Simulation summary

Q: What does rev-vdW-DF2 give for AlH2(N(CH3)2) surface species on Al/Sc-terminated Al3Sc(111)?
A: The change in zero-point energy upon adsorption is 0.05 eV, the net charge of the adsorbed species by Bader analysis is -0.55 e, the adsorbate-induced work function change, one adsorbate per 1.16 nm² is -0.26 eV and the ω_max of the adsorbate (harmonic) is 2992 cm^-1.

Q: What does rev-vdW-DF2 give for SiH3F* on the Ni-terminated δ-Ni2Si(100) surface (axes b < a < c)?
A: The change in zero-point energy upon adsorption is -0.01 eV, the net charge of the adsorbed species by Bader analysis is -0.01 e, the adsorbate-induced work function change, one adsorbate per 1.05 nm² is 0.39 eV and the ω_max of the adsorbate (harmonic) is 2147 cm^-1.

Task: estimate the rev-vdW-DF2 result for Mo(110) slab with adsorbed atomic F.
Answer: change in zero-point energy upon adsorption 0.04 eV, net charge of the adsorbed species by Bader analysis -0.73 e, adsorbate-induced work function change, one adsorbate per 1.12 nm² 0.01 eV and ω_max of the adsorbate (harmonic) 361 cm^-1

Task: estimate the rev-vdW-DF2 result for AlH2Cp adsorbed on Al/Ir-terminated IrAl(110) (remark: a bond is so stretched that an adsorbate may be little more than its pieces).
Answer: change in zero-point energy upon adsorption 0.03 eV, net charge of the adsorbed species by Bader analysis 0.09 e, adsorbate-induced work function change, one adsorbate per 1.02 nm² -0.73 eV and ω_max of the adsorbate (harmonic) 3071 cm^-1